* monoclinic Lu<sub>2</sub>Si<sub>2</sub>O<sub>7</sub>(010) surface in #14, d<sub>slab</sub> = 5.3 Å: vdW-DF2 CBM depth below vacuum 3.59 eV
* tetragonal NbZrN(100) surface in #129, d<sub>slab</sub> = 9.9 Å: DFT (PBEsol) average DOS within approximately ±0.2 eV of the Fermi level 0.539 states/eV per atom
* tetragonal AgRuSc<sub>2</sub>C in #123, N dopant on a C site (NC), 1 in every 6 substituted: PET-MAD-S 1.6 (machine-learned potential) substitution energy -1.94 eV
* kotulskite (PdTe) in P63/mmc, (10-10) surface, 14.4 Å film: SCAN+rVV10 γ<sub>surf</sub> 0.67 J m⁻²
* monoclinic InPdCa<sub>4</sub>(001) surface in #15, d<sub>slab</sub> = 11.2 Å: r2SCAN meta-GGA work function Φ 2.90 eV
* monoclinic ZnRhCa in #12: vdW-DF3-opt1 average DOS within approximately ±0.4 eV of the Fermi level 0.562 states/eV per atom
* cubic GaIrV<sub>6</sub> in #200, Ge dopant on a Ga site (Ge<sub>Ga</sub>), 1 in every 4 substituted: r2SCAN meta-GGA substitution energy -0.37 eV
* Ru2NiAl2 in I4mm: HSE06 hybrid DFT (remark: doubtful: it includes the strain energy of another functional's geometry) enthalpy of formation -0.50 eV per atom
* rhombohedral ZnLaAsN(11-20) surface in #160, d<sub>slab</sub> = 4.0 Å: HSE06 hybrid DFT work function Φ 4.15 eV
* monoclinic SiGe(010) surface in #8, 5.9-Å-thick slab passivated with hydrogen: WC computed min. direct gap 1.440 eV
* trigonal HgP<sub>2</sub> in #164, neutral P antisite on the Hg site (PHg), supercell of 27 atoms: DFT-LDA average DOS within approximately ±0.4 eV of the Fermi level 0.172 states/eV per atom
* orthorhombic SnGe<sub>5</sub> in #25, neutral Sn vacancy (VSn), supercell of 24 atoms: DFT (PBEsol) average DOS within approximately ±0.4 eV of the Fermi level 0.270 states/eV per atom
* tetragonal Zn<sub>2</sub>CuTi<sub>3</sub>(110) surface in #123, d<sub>slab</sub> = 5.9 Å: HSE03 (remark: doubtful: it includes the strain energy of another functional's geometry) γ<sub>surf</sub> 1.83 J m⁻²
* monoclinic Pb<sub>3</sub>SnMgSe<sub>5</sub> in #8: optB88-vdW (remark: doubtful: it includes the strain energy of another functional's geometry) formation energy referenced to the C2/m phases of MgPb<sub>4</sub>Se<sub>5</sub> and MgSn<sub>4</sub>Se<sub>5</sub> -0.021 meV per atom
* UCoGa5 in P4/mmm, neutral Co interstitial, 28-atom cell: DFT (PBEsol) (remark: doubtful) total magnetic moment per cell 1.289 μ_B
* trigonal Cd<sub>3</sub>Mg<sub>3</sub>Se<sub>4</sub>Te<sub>2</sub> in #156, Bi dopant on a Te site (BiTe) (next to 4 Cd), 1 in every 8 substituted: r2SCAN meta-GGA (remark: doubtful: the moment doesn't fit the electron count, so bands are partly filled on this k-mesh) total magnetic moment per cell 0.778 μ_B, maximum site-projected spin moment 0.240 μ_B
* tetragonal Al<sub>2</sub>InAs<sub>2</sub>Sb in #119: DFT-LDA hole conductivity effective mass (directional harmonic mean) 0.117 m_e
* tetragonal GaRh<sub>2</sub>V(110) surface in #123, d<sub>slab</sub> = 3.9 Å: DFT (PBEsol) γ<sub>surf</sub> 2.33 J m⁻²
* monoclinic Nb<sub>5</sub>TaC<sub>3</sub>Se<sub>6</sub> in #8: r2SCAN+D3(BJ)-ATM enthalpy of formation -0.93 eV per atom
* rhombohedral Zn<sub>3</sub>CdSe<sub>2</sub>Te<sub>2</sub> in #160, neutral Te antisite on the Cd site (TeCd), supercell of 32 atoms: r2SCAN meta-GGA computed largest energy gap near the Fermi level 0.629 eV, computed energy separation between the highest filled and lowest empty states 0.629 eV
* triclinic InZn<sub>3</sub>AgS<sub>5</sub> in #1, Bi dopant on a S site (BiS) (site 2 of 10), 1 in every 20 substituted: r2SCAN+D3(BJ)-ATM total magnetic moment per cell 1 μ_B, maximum site-projected spin moment 0.252 μ_B
* rhombohedral BiSc<sub>2</sub>Se(11-20) surface in #160, d<sub>slab</sub> = 7.8 Å: HSE06 hybrid DFT valence band maximum below the vacuum level 3.93 eV
* tetragonal BiFeO<sub>4</sub>(110) surface in #109, d<sub>slab</sub> = 9.7 Å: DFT (PBEsol) γ<sub>surf</sub> 0.49 J m⁻²
* La2AsSe in P4/mmm, (110) surface, 15.2 Å film: r2SCAN meta-GGA (remark: doubtful) average DOS within approximately ±0.2 eV of the Fermi level 0.418 states/eV per atom
* rhombohedral Al<sub>3</sub>Pd<sub>4</sub>Ti(11-20) surface in #166, d<sub>slab</sub> = 4.3 Å: r2SCAN meta-GGA nearest-neighbor distance averaged over all atoms 2.575 Å, slab thickness d between the centres of the outermost atoms 2.098 Å, min. internuclear distance 2.544 Å
* Au<sub>3</sub>Y<sub>2</sub>La<sub>3</sub>, slab cut parallel to the (001) plane, about 11 Å thick, orientation given in the ordered crystal's axes, with scandium in place of the outermost yttrium: r2SCAN meta-GGA computed VBM–CBM gap 0.00 eV
* monoclinic ZnCd<sub>4</sub>STe<sub>2</sub>Se<sub>2</sub> in #5: DFT (PBEsol) enthalpy of formation -0.49 eV per atom
* monoclinic Co<sub>6</sub>Fe<sub>5</sub>Mn in #12, Pt dopant on a Co site (PtCo) (next to 6 Fe and 2 Mn), 1 in every 12 substituted: PET-OMat-S (machine-learned potential) substitution energy -0.06 eV
* orthorhombic Ti<sub>2</sub>ZrN in #65, Sn dopant on a Ti site (SnTi), 1 in every 18 substituted: DFT (PBEsol) average DOS within approximately ±0.4 eV of the Fermi level 0.643 states/eV per atom
* CoNi3Al4 in P4/mmm, Au substituting for Co, 1 in 8: r2SCAN meta-GGA average DOS within approximately ±0.4 eV of the Fermi level 0.381 states/eV per atom, spin polarization near the Fermi level -3.59 %, total magnetic moment per cell 8.971 μ_B, maximum site-projected spin moment 1.244 μ_B
* orthorhombic AlY<sub>3</sub>N(110) surface in #63, d<sub>slab</sub> = 13.6 Å: DFT-LDA (remark: doubtful: it includes the strain energy of another functional's geometry) γ<sub>surf</sub> 1.36 J m⁻²
* tetragonal Rh<sub>2</sub>W(001) surface in #141, d<sub>slab</sub> = 22.9 Å: DFT-LDA average DOS within approximately ±0.2 eV of the Fermi level 0.789 states/eV per atom